| formula | space group | case | functional | result |
|---|---|---|---|---|
| tetragonal LuOI | P4/nmm | temperature: 300 | Boltzmann equation in PET-MAD, on a structure that the potential relaxed and DFT didn't | share of the lattice thermal conductivity that is tunnelling between modes at 300 K by the Boltzmann equation in a learned potential 2 %; share of the heat-carrying phonons' scattering that is by four-phonon collisions at 300 K by the Boltzmann equation in a learned potential 8 %; free path beyond which half of the heat is carried at 300 K by the Boltzmann equation in a learned potential 14.6 nm |
| tetragonal LiInSiTe4 | I-4 | - | at 0 K, r2SCAN+rVV10 | largest clamped Pockels coefficient r 6.70 pm/V; largest clamped n³r 122.5 pm/V; clamped n³r over the permittivity along the field in the best direction 13.09 pm/V |
| Li3Zn2Si2 | P3m1 | - | r2SCAN+rVV10 | volume 17.3 Å³/atom |
| rhombohedral RbCa4P3 | R-3m | - | HSE06 hybrid DFT | calculated least direct gap 1.84 eV |
| tetragonal Pt2ZnGa | P4/mmm | - | r2SCAN meta-GGA | magnetic moment 0.00 μB/atom |
| hexagonal TbHg3 | P63/mmc | - | r2SCAN meta-GGA | formation energy -0.44 eV/atom |
| tetragonal ThP2S6 | P42/m | - | HSE06+D3 | formation energy -0.95 eV/atom |
| trigonal CaBeZnAs2 | P3m1 | - | r2SCAN meta-GGA | magnetic moment 0.00 μB/atom |
| rhombohedral Na8OF3 | R-3m | - | r2SCAN+rVV10 | density 1.80 g/cm³; energy above competing phases 90 meV/atom; cohesive energy 2.96 eV/atom; states at Fermi level 0.15 per eV per atom |
| orthorhombic Ti2BN | Cmcm | - | PBEsol, quasi-harmonic to first order | mean linear thermal expansion at 300 K by PBEsol 5.8 10⁻⁶/K; mean linear thermal expansion from 300 to 1000 K by PBEsol 7.4 10⁻⁶/K; mean Grüneisen parameter at 300 K by PBEsol 1.40 |
| trigonal Cs2Ag3BH4 | P3 | - | r2SCAN+rVV10, for the best-conducting or the mean polarisation | photon energy at which transitions between bands give an ε2 of 1 for the best-conducting or the mean polarisation 0.45 eV; energy of the lowest plasmon for the best-conducting or the mean polarisation 2.84 eV |
| rhombohedral Ca2PBr | R-3m | - | r2SCAN meta-GGA | volume 27.1 Å³/atom |